DFT results

Compound & Space group & System & Theory & Remark & Result \\
\hline
La$_4$Pt$_3$Au & Pmm2 & - & HSEsol & - & density of states N(E) averaged over approximately E$_F$ ± 0.4 eV 0.652 states/eV per atom \\
Co4NiCu2 & R3m & (11-20) surface, 4.9 Å film & DFT (r2SCAN) & - & density of states N(E) averaged over approximately E$_F$ ± 0.2 eV 0.691 states/eV per atom; highest spin moment of any atom 2.127 Bohr magnetons \\
TiNi$_6$Zn & P4/mmm & Fe at the Ni position (site 2 of 2), 1 out of 24 & DFT (r2SCAN) & - & substitutional energy 0.37 eV \\
TiAu$_2$Zn$_2$ & Cmcm & (001) surface, 4.3-Å-thick slab & DFT (r2SCAN) & - & nearest-neighbor distance averaged over all atoms 2.550 Å; slab thickness between the outermost nuclei 3.463 Å; shortest interatomic contact 2.527 Å \\
TaSnS$_4$ & P2$_1$/m & - & MVS & - & calculated bandgap 0.00 eV \\
CdZn2O3 & I-4m2 & (100) surface, 5.0 Å film & HISS & - & E$_{vac}$ − E$_{VBM}$ 6.76 eV \\
Zr$_2$NbSi$_2$ & P4/mbm & (100) surface, 10.3-Å-thick slab & HSEsol & - & calculated bandgap 0.00 eV \\
Rh$_7$In$_3$ & P$\bar{1}$ & neutral In vacancy defect (next to 12 Rh), supercell of 30 atoms & hybrid DFT (HSE06) & - & density of states N(E) averaged over approximately E$_F$ ± 0.4 eV 0.699 states/eV per atom \\
Ag5Al & - & (10-10) film, about 9 Å thick ({11-20} on the underlying hexagonal axes), with Li for the outermost Ag & hybrid DFT (HSE06) & doubtful & density of states N(E) averaged over approximately E$_F$ ± 0.2 eV 0.247 states/eV per atom \\
VBiO$_3$ & Pnma & (100) surface, 8.4-Å-thick slab & LDA+U & - & E$_{vac}$ − E$_{VBM}$ 5.02 eV \\
Li$_3$TaO$_4$ (lithium orthotantalate) & P2/c & neutral Li vacancy defect (site 4 of 6), supercell of 48 atoms & DFT-PBEsol & doubtful: the cell isn't fully relaxed & net spin magnetisation per cell 0.959 Bohr magnetons; highest spin moment of any atom 0.132 Bohr magnetons \\
Cs$_2$TcF$_6$ & P$\bar{3}$m1 & (11$\bar{2}$0) surface, 12.4-Å-thick slab & HSE12s & - & workfunction 4.93 eV \\
Mg$_2$AgGaS$_4$ & Fmm2 & - & GW (G0W0 from r2SCAN) & - & E$_{onset}$ (α = 10 μm⁻¹) 4.608 eV; spectral reflectance at 589 nm 13.95 %; RI at 589 nm 2.192; optical constant k at λ = 589 nm 0.000; RI at 193 nm 2.584; optical constant k at λ = 193 nm 0.837 \\
Hf4CN & I41md & P substituting for N, 1 in 6 & MACE-MPA-0 (machine-learned potential) & - & substitutional energy 2.44 eV \\
Pd$_4$Ag$_2$Au & C2 & - & PET-OMAD-S (machine-learned potential) & - & VRH shear modulus G 46.94 GPa; polycrystalline Young's modulus (Hill) 128.2 GPa; maximum phonon frequency at Γ (simulation cell) 206.9 1/cm; excess enthalpy over a mechanical mixture of Immm Pd$_4$Au$_3$ and Immm Pd$_4$Ag$_3$ -4.594 meV per atom; polycrystalline Poisson's ratio ν (Hill average) 0.366; longitudinal sound speed in the polycrystalline material 4.150 km s⁻¹ \\
Ir$_4$Rh$_4$Ni & I4/mmm & (100) surface, 8.0-Å-thick slab & DFT (LDA) & - & density of states N(E) averaged over approximately E$_F$ ± 0.2 eV 1.571 states/eV per atom \\
thortveitite-type In2Ge2O7 & C2/m & Nb substituting for In, 1 in 6 & r2SCAN+D3(BJ) & doubtful: the moment doesn't fit the electron count, so bands are partly filled on this k-mesh & net spin magnetisation per cell 1.081 Bohr magnetons; highest spin moment of any atom 0.495 Bohr magnetons \\
ZrCoNiZn & F$\bar{4}$3m & neutral antisite Co on the Ni sublattice, supercell of 32 atoms & hybrid DFT (HSE06) & - & spin polarisation near the Fermi level 39.35 %; highest spin moment of any atom 1.533 Bohr magnetons \\
Mg2Pd3AuZn10 & Cm & - & hybrid DFT (HSE06) & - & density of states N(E) averaged over approximately E$_F$ ± 0.4 eV 0.250 states/eV per atom; excess enthalpy over a mechanical mixture of Immm MgPd$_2$Zn$_5$ and Immm MgAu$_2$Zn$_5$ 0.853 meV per atom \\
Zr$_2$Ni$_2$Sb & P4/mbm & - & MACE-MPA-0 (machine-learned potential) & without LO-TO splitting & maximum zone-center phonon frequency (no LO-TO splitting) 241 1/cm \\
Al5P4Sb & Cm & (010) surface, 5.9 Å film & DFT (r2SCAN) & - & EA 5.02 eV \\
Zr$_2$MoSi$_6$ & C222 & - & DFT-PBEsol & - & bulk elastic modulus 162 GPa \\
Pd$_3$Al & I4/mcm & (101) surface, 8.9-Å-thick slab & HISS & - & workfunction 4.71 eV \\
Cd$_2$Zn$_5$Te$_7$ & P1 & Bi at the Te position (site 7 of 7), 1 out of 14 & DFT (r2SCAN) & - & cell parameter a 4.362 Å; lattice parameter b 7.649 Å; c 13.42 Å; mean dopant–neighbour distance over the 4 closest atoms 2.722 Å; ΔV/V (per-atom volumes) 0.382 % \\